{"compound": "gaseous NbEtCl4", "system": "name: tetrachloro(ethyl)niobium", "method": "binary-encounter-Bethe (BEB) theory on Hartree-Fock orbitals with an ωB97M-V threshold", "remark": "not checked against measurements; Hartree-Fock's electronic state may differ from DFT's", "total electron ionization cross section at 12 eV [Å²]": 0.230, "total electron ionization cross section at 15 eV [Å²]": 1.92, "total electron ionization cross section at 20 eV [Å²]": 7.02, "total electron ionization cross section at 30 eV [Å²]": 14.0, "total electron ionization cross section at 50 eV [Å²]": 19.7, "total electron ionization cross section at 70 eV [Å²]": 20.9}
{"compound": "gaseous SOF3", "system": "name: trifluorooxosulfur", "method": "binary-encounter-Bethe (BEB) theory on Hartree-Fock orbitals with an ωB97M-V threshold", "remark": "not checked against measurements", "total electron ionization cross section at 12 eV [Å²]": 0.0105, "total electron ionization cross section at 15 eV [Å²]": 0.0980, "total electron ionization cross section at 20 eV [Å²]": 0.541, "total electron ionization cross section at 30 eV [Å²]": 2.32, "total electron ionization cross section at 50 eV [Å²]": 4.60, "total electron ionization cross section at 70 eV [Å²]": 5.65}
{"compound": "gaseous MoOF2", "system": "name: difluorooxomolybdenum", "method": "binary-encounter-Bethe (BEB) theory on Hartree-Fock orbitals with an ωB97M-V threshold", "remark": "not checked against measurements; Hartree-Fock's electronic state may differ from DFT's", "total electron ionization cross section at 12 eV [Å²]": 0.0919, "total electron ionization cross section at 15 eV [Å²]": 0.310, "total electron ionization cross section at 20 eV [Å²]": 1.23, "total electron ionization cross section at 30 eV [Å²]": 3.36, "total electron ionization cross section at 50 eV [Å²]": 5.52, "total electron ionization cross section at 70 eV [Å²]": 6.44}
{"compound": "gaseous SiOCl", "system": "name: chlorooxosilicon", "method": "binary-encounter-Bethe (BEB) theory on Hartree-Fock orbitals with an ωB97M-V threshold", "remark": "not checked against measurements", "total electron ionization cross section at 12 eV [Å²]": 0.122, "total electron ionization cross section at 15 eV [Å²]": 0.649, "total electron ionization cross section at 20 eV [Å²]": 2.27, "total electron ionization cross section at 30 eV [Å²]": 4.59, "total electron ionization cross section at 50 eV [Å²]": 6.53, "total electron ionization cross section at 70 eV [Å²]": 6.99}